Crystal & Symmetry & System & Method & Remark & Result \\
\hline
C14H16N2O8Zn & P-1 & - & r2SCAN + SOC & - & undoped Seebeck coefficient (best conducting, 900 K) 932 μV/K; undoped Seebeck coefficient (second, 900 K) -1115 μV/K; undoped Seebeck coefficient (third, 900 K) 376 μV/K \\
calcium dihydrogen diphosphate (CaH$_2$P$_2$O$_7$) & C2/c & at 300 K & DFT (r2SCAN) & - & lattice thermal conductivity within one 100 nm grain (a) 3.2 W/(m K); lattice thermal conductivity within one 100 nm grain (b) 2.7 W/(m K); lattice thermal conductivity within one 100 nm grain (c) 2.5 W/(m K) \\
CuAgAuZn2 & Cmcm & 197Au Mössbauer spectrum & DFT (r2SCAN) & - & quadrupole splitting (Au) -0.58 mm/s; field gradient Vzz (Au) -4.96 ×10²¹ V/m²; field gradient's asymmetry (Au) 0.79 \\
Ba$_3$AlF$_9$ & Pnma & barium self-interstitial, in the growth that favours it most & r2SCAN with HSE06 band edges & - & formation energy with Fermi level at valence band top (charge +1) -1.66 eV \\
MgTe$_2$O$_5$ & Pbcn & mobile electrons & HSE06 + SOC & - & highest power factor over relaxation time (900 K) 25 ×10¹⁰ W/(m K² s) \\
19H-carborundum & - & hole transport & r2SCAN + SOC & - & Seebeck coefficient at 900 K (doping 1e+18 per cm³) 749 μV/K; Seebeck coefficient at 900 K (doping 1e+19 per cm³) 551 μV/K; Seebeck coefficient at 900 K (doping 1e+20 per cm³) 353 μV/K \\
Fe$_3$(AsO$_4$)$_2$(O$_2$)$_4$ & P$\bar{1}$ & - & r2SCAN+U & - & mean Bader basin volume (Fe) 8.3 Å³; mean Bader basin volume (As) 7.6 Å³; mean Bader basin volume (O) 13.5 Å³ \\
Pr$_2$Ti$_2$O$_5$S$_2$ & I4/mmm & - & r2SCAN + SOC & The undoped crystal's own electrons and holes change the coefficient by 10 μV/K or more up to 10¹⁸ per cm³ at 900 K, and the second set's often at heavier doping and lower temperature too. Those values hang on the gap, and on giving electrons and holes the same relaxation time. r2SCAN usually makes a gap too narrow. In the DFT code and without spin-orbit coupling, HSE06 gives these bands a gap of 2.05 eV & undoped Seebeck coefficient (a, 600 K) 17 μV/K \\
PdAuSn$_2$ & P$\bar{3}$m1 & - & DFT (r2SCAN) & - & field gradient Vzz (Au) -18.0 ×10²¹ V/m²; field gradient's asymmetry (Au) 0.00 \\
Rb$_2$CeTbSe$_4$ & P2/m & - & r2SCAN+rVV10 shifted to the HSE06 gap & 4f levels left out & onset of direct absorption at 1 per μm 2.94 eV; computed onset above band gap 0.16 eV; onset of direct absorption at 10 per μm 4.89 eV; direct absorption at 589 nm 0.00 per μm; efficiency of an ideal solar cell 0.5 μm thick by direct absorption 3.3 % \\
anatase titania & I4$_1$/amd & molybdenum-for-titanium substitution & r2SCAN with HSE06 band edges & further charges may be stable & unpaired electrons (charge 0) 2 \\
Rb4RuO5 & C2 & - & DFT (r2SCAN) & - & distance to the next valence band of its spin 0.05 eV \\
La6AuZn & I4/mmm & 197Au Mössbauer spectrum & DFT (r2SCAN) & - & quadrupole splitting (Au) -0.91 mm/s; field gradient Vzz (Au) -8.60 ×10²¹ V/m²; field gradient's asymmetry (Au) 0.00 \\
La$_3$Au$_2$Zn & Cmmm & 197Au Mössbauer effect & DFT (r2SCAN) & - & quadrupole splitting (Au) -0.65 mm/s; field gradient Vzz (Au) -5.83 ×10²¹ V/m²; field gradient's asymmetry (Au) 0.57 \\
V2Ni4Pt3 & P-1 & - & r2SCAN + SOC & - & magnetic anisotropy constant 0.88 MJ/m³; magnetic anisotropy energy 0.31 meV per magnetic atom \\
K$_2$N$_2$F & C2/m & - & DFT (r2SCAN) & - & magnetic moment 0.00 μB/atom \\